According to r²SCAN+rVV10, SrCr2C2 (space group I4/mmm) (+1% isotropic strain within the (001) plane) has a net magnetization of 0.8 μB per atom.
According to HISS, LiRuBi2O6 (space group R3) (remark: not the ground state) has a net magnetization of 0.3 μB per atom.
At the rVV10 level, nickel phosphorus triselenide (space group C2/m) (remark: not the ground state) shows a net magnetization of 0.3 μB per atom.
At the PBEsol+SOC level, KMoCl6 (space group R-3) shows a net magnetization of 0.1 μB per atom.
According to HISS, nickel tungstate (space group P2/c) (+3% isotropic strain within the (100) plane) (remark: not the ground state) has a net magnetization of 0.3 μB per atom.
According to r²SCAN+SOC, Sr2LaFeO6 (space group Fm-3m) (remark: not the ground state) has a net magnetization of 0.3 μB per atom.
At the DFT (PBEsol) level, Co4AlIn2Ge (space group Pmmm) shows a net magnetization of 0.2 μB per atom.
At the LDA+SOC level, TaRuPt4 (space group F-43m) shows a net magnetization of 0.0 μB per atom.
At the HSE06 hybrid DFT level, MnPdNi10 (space group C2/m) (remark: doubtful: the cell isn't fully relaxed) shows a net magnetization of 1.1 μB per atom.
According to LAK, Sr2YFeO6 (space group Fm-3m) (remark: not the ground state) has a net magnetization of 0.3 μB per atom.
According to DFT (PBEsol), NaCrTiS4 (space group Cm) (external pressure of 2.5 GPa) has a net magnetization of 0.4 μB per atom.
According to r²SCAN+rVV10, cubic manganese hexafluorozirconate (space group Fm-3m) (-1% isotropic strain within the (001) plane) has a net magnetization of 0.6 μB per atom.